DFT results

compound & symmetry & method & in-plane effective electron mass m*_e,∥ [m0] & electron DOS mass m_de [m0] & N_c at 300 K [per cm³] & splitting between the lowest CB and the next like-spin CB [eV] & valence-band hole effective mass [m0] & effective hole mass in the layer plane [m0] \\
\hline
monoclinic Br12Mn5Na & C2/m & r²SCAN+U+rVV10 & 31 & 10 & 7.9e+20 & 3.43 & 26 & 31 \\